First-principles data

Sn3SiGe4 [Cm], neutral Ge vacancy (site 1 of 8), 48-atom cell, from the pure elements by r2SCAN (remark: doubtful: a label or description may not fit the structure that was computed) => defect formation energy 2.79 eV
monoclinic Se1 Te7 V3 W1 [#8], neutral tellurium-site vacancy (v_Te) (site 5 of 7), 36-atom cell, from the pure elements by rVV10 (remark: doubtful: it relaxed to a cell whose proportions differ from the given one's by over 8%) => defect formation energy 0.83 eV
tetragonal Co2 N2 Sr1 [#140], neutral strontium-site vacancy (V_Sr), 30-atom cell, from the pure elements by optB88-vdW (remark: doubtful: it includes the strain energy of another functional's geometry) => defect formation energy 4.10 eV
Zr6BI12 [R-3], neutral Zr vacancy, 38-atom cell, from the pure elements by PET-OMAD-S (machine-learned potential) => defect formation energy 2.97 eV
monoclinic As3 Ga1 In5 Sb3 [#8], neutral indium-site vacancy (V_In) (site 4 of 5), 36-atom cell, from the pure elements by r2SCAN => defect formation energy 2.95 eV
YbPdBi [F-43m], neutral Pd interstitial, 24-atom cell, from the pure elements by r2SCAN (remark: doubtful) => defect formation energy -0.12 eV
orthorhombic Mo1 Se3 Ta1 Te1 [#25], neutral molybdenum-site vacancy (V_Mo) (next to 4 Se and 2 Te), 24-atom cell, from the pure elements by rVV10 (remark: doubtful: the cells may differ in a second way, such as a distortion that only some of them made, so their differences needn't come from the stated change) => defect formation energy 2.29 eV
tetragonal Cu3 Pd1 Pt2 [#123], neutral copper-site vacancy (V_Cu) (next to 4 Cu, 4 Pd and 4 Pt), 54-atom cell, from the pure elements by HSE06 (remark: doubtful: it includes the strain energy of another functional's geometry) => defect formation energy 1.56 eV